Formula & Symmetry & System & Functional & Remark & Surface energy [J/m²] \\
\hline
FeCoPt & I4mm & (100) surface, 4.0 Å film & MS0 & doubtful: it includes the strain energy of another functional's geometry & 2.26 \\
(0001)-oriented MgCoO3 surface & R-3, no. 148 & d_slab = 13.5 Å & PET-OMat-S (machine-learned potential) & - & 0.82 \\